First-principles data

rev-vdW-DF2 with HSE06 band edges gives Te-site Si in zinc-blende ZnTe (Δμi = 0 for all elements, relative to the elemental phases) (remark: not checked against measurements) a formation energy with Fermi level in mid gap of 2.35 eV and a most stable charge with Fermi level in mid gap of -2 e.

r²SCAN with HSE06 band edges predicts that Zr-site Ce in ferroelectric orthorhombic zirconium(IV) oxide (Δμi = 0 for all elements, relative to the elemental phases) (remark: not checked against measurements) has a formation energy with Fermi level in mid gap of 0.67 eV and a most stable charge with Fermi level in mid gap of 0.00 e.

hybrid DFT (HSE06) gives the Zn interstitial in wurtzite beryllium monoxide (space group P63mc) (Δμi = 0 for all elements, relative to the elemental phases) (remark: a lower state may be missing; the guest may have taken a host atom's site; not checked against measurements) a formation energy with Fermi level in mid gap of 8.63 eV, a most stable charge with Fermi level in mid gap of 2 e, a formation energy with Fermi level at valence band top (charge +2) of -0.94 eV, a formation energy with Fermi level at valence band top (charge +1) of 4.71 eV and a formation energy with Fermi level at valence band top (charge 0) of 10.84 eV.

rev-vdW-DF2 with HSE06 band edges predicts that the N interstitial in ordered InAs0.25P0.75 (space group P-43m) (chemically ordered alloy, elemental reservoirs (Δμi = 0 for all species)) (remark: a lower state may be missing; not checked against measurements) has a formation energy with Fermi level in mid gap of 2.33 eV and a most stable charge with Fermi level in mid gap of 0.00 e.

r²SCAN+rVV10 with HSE06 band edges gives Pd on W's site in 2H-WSe2 (space group P63/mmc) (with the pure elements as reservoirs) (remark: not checked against measurements) a formation energy with Fermi level in mid gap of 3.66 eV and a most stable charge with Fermi level in mid gap of 0.00 e.

r²SCAN with HSE06 band edges predicts that O-site N in ordered Hf0.5Zr0.5O2 (space group P-1) (ordered alloy, Wyckoff position 2i with 1 Hf, 2 Zr and 1 O neighbors at an average distance of 2.20 Å, chemical potentials of the pure elements) (remark: not checked against measurements) has a formation energy with Fermi level in mid gap of 4.88 eV and a most stable charge with Fermi level in mid gap of -1 e.

r²SCAN with HSE06 band edges gives Zr-site Ga in ordered PbZr0.5Ti0.5O3 (space group R3m) (Δμi = 0 for all elements, relative to the elemental phases) (remark: not checked against measurements) a formation energy with Fermi level in mid gap of 5.23 eV and a most stable charge with Fermi level in mid gap of -1 e.

hybrid DFT (HSE06) predicts that the Ag interstitial in 4H-carborundum (space group P63mc) (Δμi = 0 for all elements, relative to the elemental phases) (remark: a lower state may be missing; not checked against measurements) has a formation energy with Fermi level in mid gap of 9.76 eV, a most stable charge with Fermi level in mid gap of 1 e, a formation energy with Fermi level at valence band top (charge +2) of 7.81 eV and a formation energy with Fermi level at valence band top (charge +1) of 8.19 eV.

r²SCAN with HSE06 band edges predicts that Y-site Cu in cubic yttrium sesquioxide (space group Ia-3) (Wyckoff 8a site with 6 O neighbours, mean distance 2.28 Å, under the most favourable growth conditions, Δμ_Cu = -0.48 eV and Δμ_Y = -8.04 eV relative to the elemental phases) (remark: not checked against measurements) has a formation energy with Fermi level in mid gap of 1.51 eV.

r²SCAN with HSE06 band edges gives O-site S in rutile tin(IV) oxide (Δμi = 0 for all elements, relative to the elemental phases) (remark: not checked against measurements) a formation energy with Fermi level in mid gap of 4.44 eV and a most stable charge with Fermi level in mid gap of 0.00 e.

hybrid DFT (HSE06) predicts that Se-site As in ordered GeSe0.75S0.25 (space group P-1) (ordered alloy, 2i site 3-fold coordinated by Ge, average bond length 2.57 Å, elemental reservoirs) (remark: not checked against measurements) has a formation energy with Fermi level in mid gap of 0.88 eV, a most stable charge with Fermi level in mid gap of -1 e, a formation energy with Fermi level at valence band top (charge 0) of 1.45 eV and a formation energy with Fermi level at valence band top (charge -1) of 1.61 eV.

r²SCAN+rVV10 with HSE06 band edges gives C on S's site in wurtzite CdS (space group P63mc) (with the pure elements as reservoirs) (remark: not checked against measurements) a formation energy with Fermi level in mid gap of 6.55 eV and a most stable charge with Fermi level in mid gap of 0.00 e.

rev-vdW-DF2 with HSE06 band edges predicts that Ti-site Hf in rhombohedral barium metatitanate (Δμi = 0 for all elements, relative to the elemental phases) (remark: not checked against measurements) has a formation energy with Fermi level in mid gap of -0.90 eV and a most stable charge with Fermi level in mid gap of 0.00 e.

hybrid DFT (HSE06) predicts that As-site S in zinc-blende aluminium arsenide (space group F-43m) (Δμi = 0 for all elements, relative to the elemental phases) (remark: not checked against measurements) has a formation energy with Fermi level in mid gap of -0.51 eV, a most stable charge with Fermi level in mid gap of 1 e and a formation energy with Fermi level at valence band top (charge +1) of -1.55 eV.

r²SCAN with HSE06 band edges predicts that a substitutional Ru dopant in carbon (space group Fd-3m) (Δμi = 0 for all elements, relative to the elemental phases) (remark: not converged with the cell's size; not checked against measurements) has a formation energy with Fermi level in mid gap of 9.09 eV and a most stable charge with Fermi level in mid gap of 0.00 e.

rev-vdW-DF2 with HSE06 band edges gives Se-site As in zinc-blende ZnSe (Δμi = 0 for all elements, relative to the elemental phases) (remark: not checked against measurements) a formation energy with Fermi level in mid gap of 1.64 eV and a most stable charge with Fermi level in mid gap of -1 e.

r²SCAN with HSE06 band edges predicts that Ti-site Hf in anatase (titanium(IV) oxide) (Δμi = 0 for all elements, relative to the elemental phases) (remark: not checked against measurements) has a formation energy with Fermi level in mid gap of -0.98 eV and a most stable charge with Fermi level in mid gap of 0.00 e.

r²SCAN with HSE06 band edges predicts that interstitial Au in MgO (space group Fm-3m) (with the pure elements as reservoirs) (remark: a lower state may be missing; not checked against measurements) has a formation energy with Fermi level in mid gap of 10.65 eV and a most stable charge with Fermi level in mid gap of 1 e.

rev-vdW-DF2 with HSE06 band edges predicts that Se-site Si in γ-indium(II) selenide (space group R3m) (Wyckoff site 3a, coordination number 3 with In ligands, mean distance 2.65 Å, each chemical potential equal to the energy per atom of the pure element) (remark: not checked against measurements) has a formation energy with Fermi level in mid gap of 3.01 eV and a most stable charge with Fermi level in mid gap of -1 e.

r²SCAN with HSE06 band edges predicts that Dy-site Zr in bixbyite dysprosium sesquioxide (Wyckoff site 8a, coordination number 6 with O ligands, mean distance 2.28 Å, each chemical potential equal to the energy per atom of the pure element) (remark: the guest's 4f shell is frozen; not checked against measurements) has a formation energy with Fermi level in mid gap of -0.80 eV and a most stable charge with Fermi level in mid gap of 1 e.

r²SCAN+rVV10 with HSE06 band edges gives Mo-site Ba in 2H-moly disulfide (Δμi = 0 for all elements, relative to the elemental phases) (remark: not converged with the cell's size; not checked against measurements) a formation energy with Fermi level in mid gap of 5.26 eV and a most stable charge with Fermi level in mid gap of -1 e.

hybrid DFT (HSE06) gives Al-site As in sapphire (aluminum(III) oxide) (Δμi = 0 for all elements, relative to the elemental phases) (remark: not checked against measurements) a formation energy with Fermi level in mid gap of 7.97 eV, a most stable charge with Fermi level in mid gap of 0.00 e, a formation energy with Fermi level at valence band top (charge +2) of 0.59 eV, a formation energy with Fermi level at valence band top (charge 0) of 7.97 eV, a formation energy with Fermi level at valence band top (charge -1) of 14.03 eV and a formation energy with Fermi level at valence band top (charge -2) of 20.43 eV.

rev-vdW-DF2 with HSE06 band edges predicts that Ag on Ga's site in ZnInGaO4 (space group R3m) (with the pure elements as reservoirs) (remark: not checked against measurements) has a formation energy with Fermi level in mid gap of 5.47 eV and a most stable charge with Fermi level in mid gap of 0.00 e.

hybrid DFT (HSE06) gives Si-site Mn in disilicon dinitride oxide (space group Cmc21) (Δμi = 0 for all elements, relative to the elemental phases) (remark: a hybrid suits this metal reservoir poorly; not checked against measurements) a formation energy with Fermi level in mid gap of 3.27 eV, a most stable charge with Fermi level in mid gap of -1 e, a formation energy with Fermi level at valence band top (charge +1) of 3.42 eV, a formation energy with Fermi level at valence band top (charge 0) of 4.44 eV, a formation energy with Fermi level at valence band top (charge -1) of 6.57 eV and a formation energy with Fermi level at valence band top (charge -2) of 10.38 eV.